DD-r2SCANH with spin-orbit coupling predicts that zincblende cadmium telluride (F-43m, no. 216) has an excess of the least direct gap over the band gap by DD-r2SCANH of 0.00 eV.

DD-r2SCANH with spin-orbit coupling gives InAlP2 (P-4m2) an excess of the least direct gap over the band gap by DD-r2SCANH of 0.25 eV.

DD-r2SCANH with spin-orbit coupling predicts that defect chalcopyrite cadmium gallium telluride has an excess of the least direct gap over the band gap by DD-r2SCANH of 0.00 eV.

DD-r2SCANH with spin-orbit coupling gives hafnon (hafnium orthosilicate) an excess of the least direct gap over the band gap by DD-r2SCANH of 0.40 eV.

DD-r2SCANH with spin-orbit coupling predicts that Mg2NbN3 (C2/c) has an excess of the least direct gap over the band gap by DD-r2SCANH of 0.70 eV.

DD-r2SCANH with spin-orbit coupling predicts that 3R β-copper thiocyanate (R3m, no. 160) has an excess of the least direct gap over the band gap by DD-r2SCANH of 0.54 eV.

DD-r2SCANH predicts that Al2O3 (Pbcn) has an excess of the least direct gap over the band gap by DD-r2SCANH of 0.00 eV.

DD-r2SCANH with spin-orbit coupling predicts that Cu₂ZnSiS₄ (copper zinc silicon sulfide) (Pmn2₁, no. 31) has an excess of the least direct gap over the band gap by DD-r2SCANH of 0.00 eV.

DD-r2SCANH with spin-orbit coupling gives magnesium mercury cadmium sulfide (Mg₂HgCdS₄) (I-42m, no. 121) an excess of the least direct gap over the band gap by DD-r2SCANH of 0.00 eV.

DD-r2SCANH gives terbium bismuth selenide (TbBiSe₃) (R3m, no. 160) (remark: 4f levels left out) an excess of the least direct gap over the band gap by DD-r2SCANH of 0.02 eV.

DD-r2SCANH with spin-orbit coupling gives defect chalcopyrite cadmium indium telluride an excess of the least direct gap over the band gap by DD-r2SCANH of 0.00 eV.

DD-r2SCANH with spin-orbit coupling gives silver bismuth oxide (Ag₅BiO₄) (P2₁/c, no. 14) an excess of the least direct gap over the band gap by DD-r2SCANH of 0.02 eV.

DD-r2SCANH with spin-orbit coupling predicts that Cs3AgSe2 (R-3c) has an excess of the least direct gap over the band gap by DD-r2SCANH of 0.00 eV.

DD-r2SCANH gives magnesium titanium oxide (Mg₆TiO₈) (Fm-3m, no. 225) an excess of the least direct gap over the band gap by DD-r2SCANH of 0.03 eV.

DD-r2SCANH with spin-orbit coupling gives cesium actinium niobium oxide (CsAcNb₂O₇) (P4/mmm, no. 123) an excess of the least direct gap over the band gap by DD-r2SCANH of 0.15 eV.

DD-r2SCANH gives Li2Mg2Si5O13 (P-1) an excess of the least direct gap over the band gap by DD-r2SCANH of 0.02 eV.

DD-r2SCANH with spin-orbit coupling gives SrYSi₄N₇ (P6₃mc, no. 186) an excess of the least direct gap over the band gap by DD-r2SCANH of 0.16 eV.

DD-r2SCANH with spin-orbit coupling gives ZnTe (F-43m) an excess of the least direct gap over the band gap by DD-r2SCANH of 0.00 eV.

DD-r2SCANH gives scheelite scandium vanadate an excess of the least direct gap over the band gap by DD-r2SCANH of 0.00 eV.

DD-r2SCANH with spin-orbit coupling gives irarsite (IrAsS) (P2₁3, no. 198) an excess of the least direct gap over the band gap by DD-r2SCANH of 0.45 eV.

DD-r2SCANH with spin-orbit coupling gives cadmium beryllium sulfide (Cd₃BeS₄) (I-42m, no. 121) an excess of the least direct gap over the band gap by DD-r2SCANH of 0.00 eV.

DD-r2SCANH with spin-orbit coupling gives potassium barium oxide (K₂Ba₂O₃) (R-3m, no. 166) an excess of the least direct gap over the band gap by DD-r2SCANH of 0.39 eV.

DD-r2SCANH with spin-orbit coupling gives ordered Mg₀.₂Zn₀.₈O (P3m1, no. 156) an excess of the least direct gap over the band gap by DD-r2SCANH of 0.00 eV.

DD-r2SCANH with spin-orbit coupling gives gallium selenide (Ga₂Se₅) (C2/m, no. 12) an excess of the least direct gap over the band gap by DD-r2SCANH of 0.33 eV.

DD-r2SCANH with spin-orbit coupling predicts that Ga2SiTe (I-42d) has an excess of the least direct gap over the band gap by DD-r2SCANH of 0.14 eV.

DD-r2SCANH with spin-orbit coupling gives In2ZrSe3 (P21/m) an excess of the least direct gap over the band gap by DD-r2SCANH of 0.05 eV.

DD-r2SCANH with spin-orbit coupling predicts that Ag2SiTe2Se (Cmc21) has an excess of the least direct gap over the band gap by DD-r2SCANH of 0.26 eV.

DD-r2SCANH with spin-orbit coupling predicts that ThSiO₄ (thorium orthosilicate) (I4₁/amd, no. 141) has an excess of the least direct gap over the band gap by DD-r2SCANH of 0.12 eV.

DD-r2SCANH with spin-orbit coupling predicts that zinc beryllium selenide (ZnBeSe₂) (I-42d, no. 122) has an excess of the least direct gap over the band gap by DD-r2SCANH of 0.00 eV.

DD-r2SCANH with spin-orbit coupling predicts that Zr₃GeO₈ (I-42m, no. 121) has an excess of the least direct gap over the band gap by DD-r2SCANH of 0.19 eV.

DD-r2SCANH with spin-orbit coupling predicts that Pb₂OSe (P2₁/m, no. 11) has an excess of the least direct gap over the band gap by DD-r2SCANH of 0.00 eV.

DD-r2SCANH with spin-orbit coupling gives MgZr(BO₃)₂ (R-3, no. 148) an excess of the least direct gap over the band gap by DD-r2SCANH of 0.10 eV.